Formula; System; Method; Remark; Result
a-InGaZnO (In:Ga:Zn = 1:1:2); "O atom (neighbours Ga at 1.89 Å (which has 4 O), Zn at 2.07 Å (5 O), In at 2.21 Å (6 O), In at 2.34 Å (4 O); 3.55 Å from the defect) at an O vacancy holding one H (charge 0; as H on metal; the missing O was bonded to 1 In and 3 Zn; nearest metals Zn at 1.7 Å, In at 1.9 Å, Zn at 2.1 Å, Zn at 2.6 Å and Zn at 3.5 Å)"; LAK on r²SCAN geometries; "a learned potential made the glass; it may ionize in a larger cell; this form is never the stable one in HSE06"; "s-projected atomic spin population (PAW sphere) 0.009 electrons; p-orbital spin population in the atom's PAW sphere 0.056 electrons"
bare (111)-oriented iridium surface; "Si atom (in SiH; bonded to H, and to 3 Ir of the surface) of reacted SiH2 (split into SiH (on Ir) and H (on Ir)), adsorbed at a surface density of 0.98 × 10¹⁴ per cm²"; PBEsol ΔSCF on r²SCAN+rVV10 geometries; "not checked against measurements; other products may be lower"; Si 2p3/2 CLS relative to Si coordinated to 2 H in an isolated SiH₂ molecule, with the pre-adsorption surface work function added -3.17 eV
bare Ag(100) following bromine adsorption, 0.8 × 10¹⁴ cm⁻² Br added; reaction Br(g) → Br(surface), in-plane supercell area: 1.33 nm2; rev-vdW-DF2//r²SCAN+rVV10; r2SCAN+rVV10 missed its lab check; ΔE_r averaged over coverage from 0 to this value -2.96 eV
Si₃₆N₂₂C₂₈H₅₄ model of a-SiCN:H at 39 at% H; reaction Si-H + HBr → Si-Br + H2 of one molecule with one Si-H bond, one representative bond, length 1.47 Å, reacting Si center with 1 H and 3 N neighbors, departing H with 1 Si; PBE0-D3(BJ) on r²SCAN+rVV10 geometries; "the same calculation in r2SCAN+rVV10 missed its lab check on reaction energies; the glass is a bond-switching model"; overall reaction energy from the separated molecule and glass to the reacted glass and gaseous by-product (negative if exothermic) -0.50 eV
a-InGaZnO (In:Ga:Zn = 4:1:1); "O atom (bonded to 3 In and 1 Zn; 2.82 Å from the defect) at interstitial H (charge -1; as a hydroxyl; nearest metals In at 2.4 Å, Zn at 2.5 Å, In at 2.5 Å, In at 2.8 Å and In at 2.9 Å)"; DFT (r2SCAN); "such values missed their lab check; a learned potential made the glass; metals trap two of the electrons, and in HSE06 such forms are almost never as stable as charge +1; includes a lasting rearrangement of the glass"; "NQCC C_Q for ¹⁷O 2.06 MHz; electric-field-gradient (EFG) asymmetry η 0.34"
reaction RuO(cod)* → RuO* + cod* on Ru(0001); cod: 1,5-cyclooctadiene; harmonic transition-state theory on optB88-vdW//rev-vdW-DF2; "the same calculation in rev-vdW-DF2 missed its lab check on barriers; the saddle has no imaginary mode on a rigid slab; DFT didn't follow the whole path"; "base-10 logarithm of the forward reaction rate constant in s⁻¹ at 200 °C -3.7; base-10 logarithm of the forward reaction rate constant in s⁻¹ at 300 °C -1.0; base-10 logarithm of the forward reaction rate constant in s⁻¹ at 400 °C 0.9; log10 k_b (s⁻¹ per site, unit coverages) at 300 °C 2.5"
SiMe3(NHSiMe3) adsorbed on diamond(100)-(2×1), with one H on each dimer atom; adsorbed without dissociation, 0.99/nm²; r²SCAN+rVV10; not checked against measurements; E_ad (negative values indicate attraction to the surface) -0.57 eV
gaseous Rh(NO); name: nitrosylrhodium; ωB97M-V//ωB97X-D3(BJ); not checked against measurements; "vertical electron affinity 0.65 eV; AEA 0.74 eV; negative-ion vertical detachment energy 0.78 eV"